Crystal & Space group & Method & Remark & Magnetic moment per atom [μ_B/atom] \\
\hline
tetragonal BeCdSn2As4 & I-4 & r²SCAN+rVV10 & - & 0.00 \\
hexagonal NaTc3As2 & P6/mmm & DFT (r2SCAN) & - & 0.00 \\
rhombohedral Mg2BiN & R-3m & DFT (r2SCAN) & - & 0.00 \\
monoclinic Cu2GeTeS2 & Cc & r²SCAN+rVV10 & - & 0.00 \\
monoclinic PbSe3 & P21/m & r²SCAN+rVV10 & - & 0.00 \\
CrVO4-type iron(III) vanadate & - & r²SCAN+U & - & 0.00 \\
orthorhombic PdAu2Ga3 & Pmc21 & DFT (r2SCAN) & - & 0.00 \\
orthorhombic Y3C & Immm & optB86b-vdW & - & 0.00 \\
tetragonal BeCdSi2P4 & I-4 & r²SCAN+rVV10 & - & 0.00 \\
orthorhombic Mg2CdSe3 & Cmc21 & HSEsol & - & 0.00 \\
Zr4TaC4 & I4/m & r²SCAN+rVV10 & the magnetic order is undecided & 0.04 \\
cubic ordered Sn0.25Si0.75 & Pm-3m & DFT (r2SCAN) & - & 0.00 \\
Sc3Co2In4 & P-6 & DFT (r2SCAN) & the magnetic order is undecided & 0.07 \\
orthorhombic CaV2O5 & Pmmn & r²SCAN+U & - & 0.00 \\
tetragonal CePt2B2C & I4/mmm & r²SCAN+rVV10 & - & 0.00 \\
hexagonal KInS2 & P63/mmc & r²SCAN+rVV10 & - & 0.00 \\